First-principles data

r2SCAN+U predicts that Mn6Fe17O32 in P2/m has a cell volume per atom of 11 A^3/atom. r2SCAN+rVV10 predicts that Sc₃AsSe₆ in P1̄ has a cell volume per atom of 24 A^3/atom. r2SCAN+U predicts that Ru2VO4F2 in Pnnm has a cell volume per atom of 11 A^3/atom. r2SCAN+rVV10 gives HgGeMoBr₆ in P1̄ a cell volume per atom of 32 A^3/atom.